DFT results

When hydrogen in an interstitial position paired with a vacancy on the boron sublattice in cubic boron nitride (charge 0, spin 1, about C3v symmetry, nucleus: B with 4 N at 1.51 to 1.58 Å, 1.51 Å from the atom with the most spin, mean of 3 alike) is calculated with HSE06, the boron-11 quadrupole coupling constant (QCC) is -0.39 MHz, the quadrupole asymmetry parameter is 0.56, the integrated spin magnetization in the atom's Voronoi volume is -0.008 electrons, the s-projected spin magnetization within the atom's PAW sphere is -0.004 electrons and the p-orbital spin population in the atom's PAW sphere is -0.012 electrons.